Calculated properties

VAs (space group I41md) by LDA → softest optical mode frequency at q = 0 (negative if unstable) 163.7 1/cm
Cd3IrAu2 intermetallic (space group #123) by HSE06 → softest optical mode frequency at q = 0 (negative if unstable) 50.25 1/cm
Sc2TiN3 (scandium titanium nitride) (space group #71) by HSE06 → softest optical mode frequency at q = 0 (negative if unstable) 230.4 1/cm
NbAs (niobium arsenide) (space group #109), (100) biaxial strain, ε = -1.2% by r2SCAN → softest optical mode frequency at q = 0 (negative if unstable) 149.1 1/cm
RbNaMg2Bi2 (space group P4mm) by PBEsol → softest optical mode frequency at q = 0 (negative if unstable) 50.83 1/cm, mean phonon thermal conductivity κph at a temperature of 300 K 1.284 W m⁻¹ K⁻¹, lattice contribution to the thermal conductivity normal to the c axis at 300 K 1.748 W m⁻¹ K⁻¹, phonon thermal conductivity along the c-axis at 300 K 0.356 W m⁻¹ K⁻¹, directionally averaged lattice thermal conductivity at 300 K without isotope scattering 1.297 W m⁻¹ K⁻¹
Sc2Au3In2 intermetallic (space group #166) by MACE-MPA-0 (machine-learned potential) → softest optical mode frequency at q = 0 (negative if unstable) 45.12 1/cm
Li4SrSb2 (lithium strontium antimonide) (space group #166) by rev-vdW-DF2 → softest optical mode frequency at q = 0 (negative if unstable) 65.18 1/cm
Hf2WAu (space group P4/mmm) by LDA → softest optical mode frequency at q = 0 (negative if unstable) 95.75 1/cm